1. Li2TiN2 (space group P42/nnm): HSE06 magnetization M 0.0 μB per atom
2. Cs4AgAu3 (space group P4/mmm): r2SCAN V/N 40 Å³/atom
3. K2SnBr6 (space group Pc): PBEsol formation energy from the elements -1.1 eV atom⁻¹; vs observed: K2SnBr6 (phase not stated): formation enthalpy -1218 kJ/mol (298 K)
4. Cs2CdI2Cl2 (space group I4/mmm): HSE06 calculated minimum vertical gap between the valence and conduction bands 3.41 eV
5. BiIrSe (space group Pca21): r2SCAN+rVV10 formation energy from the elements -0.3 eV atom⁻¹
6. Li2CdSi (space group F-43m): r2SCAN V/N 16 Å³/atom
7. PbAs2O6 (space group P-31m): r2SCAN+rVV10 mass density 6.64 g cm⁻³, energy above the convex hull of competing phases -75 meV/atom, cohesive energy 4.38 eV atom⁻¹; vs observed: density 6.42 g/cm³ (288 K, specific gravity 15/15 C, crystalline salt)
8. PbNiO3 (space group R3c): r2SCAN+U+rVV10 site magnetic moment (max.) 1.67 μB, net magnetization 0.00 T, energy advantage of parallel spin alignment over the best alternative arrangement -48 meV per magnetic atom
9. TiBr2Cl (space group Cmcm), double counting: following, kelvin: 600: PBEsol+DMFT at 600 K relative DMFT spectral weight of the magnetic ions at the poorer gap edge (taken as 0 for no gap or a gap set by a wide band) 0.0 %
10. CrB (space group Pnma): PBE formation energy from the elements -0.5 eV atom⁻¹; vs observed: CrB (Cmcm): formation enthalpy -0.39 eV/atom (298.15 K)
11. CsInSn2Se6 (space group P1), start: r²SCAN: GW (G0W0@r2SCAN) calculated energy gap 2.6 eV; vs observed: CsInSn2Se6 (trigonal): band gap 1.78 eV
12. Cs2NaSbBr6 (space group Fm-3m): HSEsol calculated minimum vertical gap between the valence and conduction bands 3.35 eV, mass density 4.14 g cm⁻³, energy above the convex hull of competing phases 17 meV/atom
13. Rb2CoO3 (space group C2/m): r2SCAN+rVV10 formation energy from the elements -1.5 eV atom⁻¹
14. CsAl2F7 (space group P6/m): r2SCAN+rVV10 mass density 3.70 g cm⁻³, energy above the convex hull of competing phases 17 meV/atom, cohesive energy 5.21 eV atom⁻¹
15. PbSe (space group I4/m): r2SCAN+rVV10 mass density 7.43 g cm⁻³, energy above the convex hull of competing phases 134 meV/atom, cohesive energy 3.44 eV atom⁻¹; vs observed: PbSe (Fm-3m): cohesive energy 2.71 eV per atom (heats of formation); PbSe (rock salt, Fm-3m): density 8.3 g/cm³ (300 K)
16. Ba2InBSe5 (space group Pmm2): HSE06 calculated energy gap 1.4 eV